{"compound": "SrCa2Zn3", "space_group": "P4/mmm, tetragonal", "method": "r²SCAN", "width of the energy range where the principal components of Re ε differ in sign [eV]": 0.00, "average interband contribution to Im(ε) in the 800–2500 nm range": 18}
{"compound": "YSc5Pd6", "space_group": "Cmmm, orthorhombic", "method": "r²SCAN", "width of the energy range where the principal components of Re ε differ in sign [eV]": 0.00, "average interband contribution to Im(ε) in the 800–2500 nm range": 11}
{"compound": "AgAu5", "space_group": "Amm2, orthorhombic", "method": "r²SCAN", "width of the energy range where the principal components of Re ε differ in sign [eV]": 0.00, "average interband contribution to Im(ε) in the 800–2500 nm range": 9.3}
{"compound": "Y3Ag3SbS8", "space_group": "R-3m, rhombohedral", "method": "r²SCAN", "width of the energy range where the principal components of Re ε differ in sign [eV]": 0.29, "average interband contribution to Im(ε) in the 800–2500 nm range": 0.68}
{"compound": "CaAl3", "space_group": "P63/mmc, hexagonal", "method": "r²SCAN", "width of the energy range where the principal components of Re ε differ in sign [eV]": 0.00, "average interband contribution to Im(ε) in the 800–2500 nm range": 62}
{"compound": "MoFe3", "space_group": "P4/mmm, tetragonal", "method": "r²SCAN", "width of the energy range where the principal components of Re ε differ in sign [eV]": 0.00, "average interband contribution to Im(ε) in the 800–2500 nm range": 48}
{"compound": "La2Ga2Al", "space_group": "P4/mbm, tetragonal", "method": "r²SCAN", "width of the energy range where the principal components of Re ε differ in sign [eV]": 0.00, "average interband contribution to Im(ε) in the 800–2500 nm range": 36}
{"compound": "Mn2Ga5", "space_group": "P4/mbm", "method": "r²SCAN", "width of the energy range where the principal components of Re ε differ in sign [eV]": 0.00, "average interband contribution to Im(ε) in the 800–2500 nm range": 55}
{"compound": "Ti2AgZn", "space_group": "P4mm, tetragonal", "method": "r²SCAN", "width of the energy range where the principal components of Re ε differ in sign [eV]": 0.00, "average interband contribution to Im(ε) in the 800–2500 nm range": 39}
{"compound": "MgNi2Ir", "space_group": "Cmmm", "method": "r²SCAN", "width of the energy range where the principal components of Re ε differ in sign [eV]": 0.00, "average interband contribution to Im(ε) in the 800–2500 nm range": 44}
{"compound": "Ac3Pt4Si2", "space_group": "C2/m, monoclinic", "method": "r²SCAN", "width of the energy range where the principal components of Re ε differ in sign [eV]": 0.00, "average interband contribution to Im(ε) in the 800–2500 nm range": 39}
{"compound": "MgZr3Ti", "space_group": "C2/m", "method": "r²SCAN", "width of the energy range where the principal components of Re ε differ in sign [eV]": 0.00, "average interband contribution to Im(ε) in the 800–2500 nm range": 50}
{"compound": "YPd", "space_group": "Cmcm, orthorhombic", "method": "r²SCAN", "width of the energy range where the principal components of Re ε differ in sign [eV]": 0.00, "average interband contribution to Im(ε) in the 800–2500 nm range": 23}
{"compound": "Pd5SnP", "space_group": "P4/mmm, tetragonal", "method": "r²SCAN", "width of the energy range where the principal components of Re ε differ in sign [eV]": 0.00, "average interband contribution to Im(ε) in the 800–2500 nm range": 31}
{"compound": "Mg5NiAg2", "space_group": "Pbam, orthorhombic", "method": "r²SCAN", "width of the energy range where the principal components of Re ε differ in sign [eV]": 0.00, "average interband contribution to Im(ε) in the 800–2500 nm range": 32}
{"compound": "Fe2CoNi3", "space_group": "Cmmm, orthorhombic", "method": "r²SCAN", "width of the energy range where the principal components of Re ε differ in sign [eV]": 0.00, "average interband contribution to Im(ε) in the 800–2500 nm range": 22}